First-principles data

Task: estimate the r2SCAN meta-GGA result for AgSbSO2F6(010) surface [P21/c] (terminated by O (out of SO) over F, O, S (out of SO), 2 F, Ag (out of AgSb), Sb (out of AgSb), 2 F, O (out of SO), F, F, F, O, S (out of SO) and 2 F).
Answer: filled surface states above valence top 0.35 eV and tensile surface stress averaged over directions 0.2 N/m

Task: estimate the r2SCAN meta-GGA result for ZnGdAsO(102) surface [P4/nmm] (terminated by ZnO over As).
Answer: filled surface states above valence top 0.32 eV and tensile surface stress averaged over directions 1.3 N/m

Q: What does r2SCAN meta-GGA give for Tb3WO9B(10-10) surface [P63] (terminated by O over O and O) (remark: 4f levels left out)?
A: The filled surface states above valence top is 0.34 eV and the tensile surface stress averaged over directions is -1.0 N/m.

Q: What does r2SCAN meta-GGA give for Al2Cs2Si3O10(010) surface [Fdd2] (terminated by AlO over O)?
A: The filled surface states above valence top is 1.42 eV and the tensile surface stress averaged over directions is 0.4 N/m.